Computed values

Na2CeO3 [C2/c]; r2SCAN; net magnetization: 0.00 μB per atom
Zr6ON6 [R3m]; r2SCAN; cell volume per atom: 12.1 Å³ per atom
Yb2PaN3 [C2/m]; r2SCAN; cell volume per atom: 14.6 Å³ per atom
Ti3VO6 [R-3]; r2SCAN; largest atom-resolved magnetic moment: 1.79 μ_B; saturation magnetisation μ_0M_s: 0.11 T; spin polarization ratio at the Fermi energy (absolute value): 100 %; ferromagnetic stabilization energy relative to the lowest competing magnetic order: 26.9 meV per magnetic atom